We ran PBEsol on Pb7S6Se (space group C2/m, No. 12) (under uniaxial strain of +2% in the [001] direction) and found that its energy relative to the unstrained cell is 1.733 meV/atom and its uniaxial stress, positive in tension is 1.085 GPa.
When CdZn5O6 (space group P3m1) (-1.5% biaxial strain in the (0001) plane) is calculated with PET-OMat-S (machine-learned potential), the energy relative to the unstrained cell is 3.575 meV/atom and the mean in-plane stress, positive in tension is -2.904 GPa.